Simulation summary

## Ru (hcp) sigma-7 (21-30)[0001] symmetric tilt boundary containing Pd, Ru-site substitution at the site of greatest compression, GB area per solute 0.61 nm²
DFT-r2SCAN results
remark: this method missed its lab check
segregation energy from a substitutional site in bulk Ru (negative if bound): -0.03 eV